Calculated properties

At the vdW-DF-cx level, ZnGeN2 (zinc germanium nitride) (Ima2, no. 46) (at p = 20 GPa) shows a calculated energy gap of 0.00 eV. In experiments on ZnGeN2 (Pna21) at ambient pressure, the band gap is 3.4 eV (direct).
According to PBE, Mg2CrAg5C2 (P4/mbm) has an a-axis length of 9.239 Å and a lattice parameter c of 3.636 Å.
According to r2SCAN, MoZrC2 (P4/mmm, no. 123) ((001) in-plane biaxial strain of -1.5%) has an out-of-plane strain normal to (001) of 0.675 %.
At the r2SCAN level, ordered Sc1.5Al1.5YN4 (Cm, no. 8) (-2.4% biaxial strain in (010), no Poisson relaxation) shows an average nearest-neighbour interatomic distance of 2.033 Å, a shortest N–neighbor distance in the first coordination shell of 1.893 Å and a longest N bond length in the first coordination shell of 2.358 Å.